DFT results

r2SCAN predicts that a threefold-coordinated As with a dangling bond, bonded to one As, one Ga and one In, near the interface of Al$_{2}$O$_{3}$ on the As-terminated In$_{0.5}$Ga$_{0.5}$As(001) surface (1.4 Å into the In0.5Ga0.5As from interface 2, the lower As-terminated (001) face of In0.5Ga0.5As against Al2O3, total charge 0, reaction: among the atoms of As-H + HF, a step that breaks As-H, As-H and Al-F and forms As-F and H-H) (remark: one path at one site in one model; not checked against measurements) has an initial state (IS) energy with the noninteracting neutral passivated defect and HF gas molecule as the reference of -1.71 eV.
HISS predicts that model 3 of the (Si2O)≡Si• dangling bond near the Si(001)/SiO$_{2}$ interface (0.7 Å into the Si from interface 2, total charge 0, reaction: Si-H + HF → Si-F + H2) (remark: one path at one site in one model; an end point may not be fully relaxed; not checked against measurements) has an initial state (IS) energy with the noninteracting neutral passivated defect and HF gas molecule as the reference of 0.21 eV, a transition-state energy relative to the isolated neutral passivated site and gas-phase HF of 1.65 eV and an asymptotic reaction energy (separated reactants to separated products) of -0.92 eV.
HISS predicts that a C3≡Si• dangling bond near the SiO$_{2}$/4H-SiC(11-20) interface (0.8 Å into the 4H-SiC from interface 1, total charge 0, reaction: Si-H + HF → Si-F + H2) (remark: one path at one site in one model; an end point may not be fully relaxed; not checked against measurements) has an initial state (IS) energy with the noninteracting neutral passivated defect and HF gas molecule as the reference of -0.15 eV, a transition-state energy relative to the isolated neutral passivated site and gas-phase HF of 2.09 eV, a final-state energy minus the summed energies of the separate neutral passivated site and gas-phase HF molecule of 0.47 eV and an asymptotic reaction energy (separated reactants to separated products) of -1.05 eV.